Computed values

Sc4AlN5 (space group Cmc21) / r2SCAN / E_form -2.02 eV per atom
SrCoSc2S6 (space group C2/m) / r2SCAN / E_form -1.68 eV per atom
CdC2Br2 (space group R-3m) / r2SCAN+D4 / E_form -0.61 eV per atom
AuCr2SbO4 (space group P3) / r2SCAN+U+rVV10 / E_form -1.75 eV per atom